First-principles data

With PBEsol+DMFT, we obtain for monoclinic VSnIrS6 (Cm) a largest persistent d-electron local moment in the paramagnet of 0.198 μ_B and an instantaneous d-shell moment (maximum over sites) of 1.756 μ_B.